Q: What does r2SCAN give for Cd4Zn4Se7Te (P3m1)?
A: The a-axis length is 4.187 Å and the c is 27.85 Å.

Q: What does r2SCAN give for tetragonal Ti5Cu3 (P4/mmm, #123)?
A: The a-axis length is 2.895 Å and the c is 14.27 Å.

Q: What does PBEsol give for substitutional In on the Pd site (In_{Pd}) (site 1 of 5) in tetragonal NbMnPd14 (P4/mmm, #123) (site fraction 1/28)?
A: The a-axis length is 5.510 Å, the c is 7.763 Å, the average distance from the dopant site to its 12 nearest neighbors is 2.790 Å and the ΔV/V (per-atom volumes) is 0.846 %.

Task: estimate the r2SCAN result for substitutional Pb on the Zr site (Pb_{Zr}) (site 2 of 2) in orthorhombic Zr3SiO (Cmcm, #63) (5.56% Pb doping).
Answer: a-axis length 3.580 Å, b-axis lattice constant 11.04 Å, c 8.472 Å, average distance from the dopant site to its 2 nearest neighbors 2.787 Å and ΔV/V (per-atom volumes) 1.506 %

Task: estimate the r2SCAN result for tetragonal Hf3MnIr2 (P4/mmm, #123).
Answer: a-axis length 3.256 Å, c 9.494 Å, theoretical density 16.09 g/cm3, average nearest-neighbor distance ⟨dNN⟩ 2.770 Å and shortest interatomic distance d_min 2.750 Å

Q: What does r2SCAN give for a 2D sheet of lutetium oxide bromide?
A: The a-axis length is 3.744 Å and the thickness between the outermost atoms is 6.574 Å.

Task: estimate the r2SCAN result for TiCrAlC (P-6m2).
Answer: a-axis length 2.931 Å, c 13.18 Å, theoretical density 4.704 g/cm3, average nearest-neighbor distance ⟨dNN⟩ 2.197 Å and shortest interatomic distance d_min 1.974 Å

Q: What does r2SCAN give for substitutional P on the O site (P_{O}) (site 2 of 3) in triclinic ScAu3O6 (P-1, #2) (5.56% P doping)?
A: The a-axis length is 4.353 Å, the b-axis lattice constant is 5.829 Å, the c is 5.883 Å, the average distance from the dopant site to its 3 nearest neighbors is 2.044 Å and the ΔV/V (per-atom volumes) is 2.716 %.

Task: estimate the r2SCAN result for substitutional As on the Si site (As_{Si}) (site 3 of 3) in orthorhombic ordered Sn0.375Si0.625 (Fmm2, #42) (site fraction 1/20).
Answer: a-axis length 8.240 Å, b-axis lattice constant 8.338 Å, c 11.75 Å, average distance from the dopant site to its 4 nearest neighbors 2.563 Å and ΔV/V (per-atom volumes) 0.525 %

Q: What does PBEsol give for substitutional Sc on the Y site (Sc_{Y}) in tetragonal Mg6YTi (P4/mmm, #123) (site fraction 1/4)?
A: The a-axis length is 6.367 Å, the c is 4.380 Å, the average distance from the dopant site to its 12 nearest neighbors is 3.167 Å and the ΔV/V (per-atom volumes) is -1.265 %.

Q: What does r2SCAN give for substitutional Hf on the vanadium site (Hf_{V}) in orthorhombic CuMnVO4 (Cmcm, #63) (site fraction 1/4) (remark: not the ground state)?
A: The a-axis length is 5.841 Å, the b-axis lattice constant is 8.687 Å, the c is 6.401 Å, the average distance from the dopant site to its 4 nearest neighbors is 1.945 Å and the ΔV/V (per-atom volumes) is 1.474 %.

Q: What does r2SCAN give for Cd2Zn4SeTe5 (P1)?
A: The a-axis length is 4.366 Å, the b-axis lattice constant is 7.611 Å and the c is 11.55 Å.

Q: What does r2SCAN give for tetragonal TaRh2Ga (P4/mmm, #123)?
A: The a-axis length is 2.883 Å, the c is 6.993 Å, the theoretical density is 13.04 g/cm3, the average nearest-neighbor distance ⟨dNN⟩ is 2.638 Å and the shortest interatomic distance d_min is 2.589 Å.

Task: estimate the r2SCAN result for substitutional Hf on the Y site (Hf_{Y}) in hexagonal YNi2Zn3 (P6/mmm, #191) (site fraction 1/6).
Answer: a-axis length 5.047 Å, c 4.033 Å, average distance from the dopant site to its 18 nearest neighbors 3.082 Å and ΔV/V (per-atom volumes) -1.406 %

Task: estimate the r2SCAN result for HfZrAsP (P63mc).
Answer: a-axis length 3.736 Å and c 12.63 Å

Task: estimate the r2SCAN result for Au substituting for Ge in MgGeP2 (I-42d) (1 in 8).
Answer: a-axis length 5.775 Å, c 10.63 Å, average distance from the dopant site to its 4 nearest neighbors 2.405 Å and ΔV/V (per-atom volumes) 0.440 %

Task: estimate the r2SCAN result for La substituting for Ba in BaYB12 (Fm-3m) (1 in 4).
Answer: a-axis length 8.320 Å, average distance from the dopant site to its 24 nearest neighbors 3.046 Å and ΔV/V (per-atom volumes) -0.946 %

Task: estimate the r2SCAN result for SrCa2Zn2Ga2 (R-3m).
Answer: a-axis length 4.525 Å and c 30.28 Å

Q: What does r2SCAN give for a 2D sheet of TeSe2?
A: The a-axis length is 3.954 Å and the thickness between the outermost atoms is 3.305 Å.

Q: What does r2SCAN give for substitutional Hg on the Ga site (Hg_{Ga}) (next to 2 Al and 3 Ga) in tetragonal LaGa6Al (P4/mmm, #123) (site fraction 1/24)?
A: The a-axis length is 4.672 Å, the c is 7.383 Å, the average distance from the dopant site to its 5 nearest neighbors is 2.704 Å and the ΔV/V (per-atom volumes) is 0.882 %.

Task: estimate the r2SCAN result for Sb substituting for Ti (3-fold site) in Ti3AlC2 (P63/mmc) (1 in 24).
Answer: a-axis length 3.075 Å, c 18.68 Å, average distance from the dopant site to its 3 nearest neighbors 2.299 Å and ΔV/V (per-atom volumes) 0.653 %

Task: estimate the r2SCAN result for substitutional Au on the Ru site (Au_{Ru}) in cubic RuPdGa2 (Fm-3m, #225) (site fraction 1/8).
Answer: a-axis length 6.088 Å, average distance from the dopant site to its 8 nearest neighbors 2.711 Å and ΔV/V (per-atom volumes) 1.654 %

Q: What does r2SCAN give for hexagonal TiPt2Ga (P6_3/mmc, #194)?
A: The a-axis length is 4.212 Å, the c is 8.344 Å, the theoretical density is 13.15 g/cm3, the average nearest-neighbor distance ⟨dNN⟩ is 2.601 Å and the shortest interatomic distance d_min is 2.542 Å.

Q: What does HSE06 give for substitutional Ge on the P site (Ge_{P}) in lacroixite (NaAlPO4F) (site fraction 1/4)?
A: The a-axis length is 6.510 Å, the b-axis lattice constant is 8.377 Å, the c is 6.985 Å, the average distance from the dopant site to its 4 nearest neighbors is 1.740 Å and the ΔV/V (per-atom volumes) is 3.290 %.

Q: What does r2SCAN give for substitutional Mg on the Cu site (Mg_{Cu}) (site 1 of 2) in orthorhombic ordered CuIn0.5Al0.5O2 (Pmma, #51) (site fraction 1/8)?
A: The a-axis length is 11.47 Å, the b-axis lattice constant is 3.061 Å, the c is 5.432 Å, the average distance from the dopant site to its 2 nearest neighbors is 1.919 Å and the ΔV/V (per-atom volumes) is 1.069 %.

Task: estimate the r2SCAN result for substitutional Mo on the Nb site (Mo_{Nb}) in trigonal Ta4NbCN4 (P3m1, #156) (site fraction 1/4).
Answer: a-axis length 2.954 Å, c 14.38 Å, average distance from the dopant site to its 6 nearest neighbors 2.230 Å and ΔV/V (per-atom volumes) -0.484 %

Q: What does HSE06 give for cubic CsYbBr3 (Pm-3m, #221)?
A: The a-axis length is 5.789 Å.

Measurements on IrAl3 (P63/mmc) find c = 7.756 Å (Na3As type).
Q: What does r2SCAN give for hexagonal IrAl3 (P6_3/mmc, #194)?
A: The a-axis length is 4.270 Å, the c is 7.746 Å, the theoretical density is 7.417 g/cm3, the average nearest-neighbor distance ⟨dNN⟩ is 2.510 Å and the shortest interatomic distance d_min is 2.465 Å.

Q: What does r2SCAN give for Al substituting for Pt (4-fold site) in La2Pt3HfGe4 (P-4m2) (16.7% Al)?
A: The a-axis length is 4.352 Å, the c is 10.81 Å, the average distance from the dopant site to its 4 nearest neighbors is 2.717 Å and the ΔV/V (per-atom volumes) is 1.118 %.

Q: What does r2SCAN give for substitutional P on the S site (P_{S}) (site 1 of 2) in monoclinic PbSnSSe (Cm, #8) (site fraction 1/9) (remark: doubtful: the cells may differ in a second way, such as a distortion that only some of them made, so their differences needn't come from the stated change)?
A: The a-axis length is 7.427 Å, the b-axis lattice constant is 12.64 Å, the c is 7.346 Å and the ΔV/V (per-atom volumes) is -2.642 %.

Q: What does r2SCAN give for substitutional Hf on the vanadium site (Hf_{V}) in scheelite-type yttrium vanadate (I4_1/a, #88) (site fraction 1/4)?
A: The a-axis length is 5.117 Å, the c is 11.11 Å, the average distance from the dopant site to its 4 nearest neighbors is 1.966 Å and the ΔV/V (per-atom volumes) is 2.741 %.

Task: estimate the HSE06 result for substitutional Ga on the In site (Ga_{In}) in roquesite (copper indium disulfide) (10% Ga doping).
Answer: a-axis length 5.531 Å, c 11.13 Å, average distance from the dopant site to its 4 nearest neighbors 2.311 Å and ΔV/V (per-atom volumes) -1.221 %